First-principles data

CsBi$_2$Br$_7$ [P$\bar{1}$], substitutional lead on the bismuth site (site 2 of 2), sublattice concentration 1/8 by MS0 (remark: doubtful: it includes the strain energy of another functional's geometry) → energy of substitution 0.72 eV
TiV$_2$(110) slab [I4/mmm], 6.4 Å slab by BEEF-vdW → calculated bandgap 0.00 eV